First-principles data

Crystal  Symmetry  Case  Method  Result
MgSnO3  Cm  -  GGA-PBEsol  volume 11.1 Å³/atom
monoclinic Pt-Au-Cu compound Pt₃Au₂Cu(100)  C2/m  4.3 Å film  EAM (force field)  surface energy 1.92 J/m2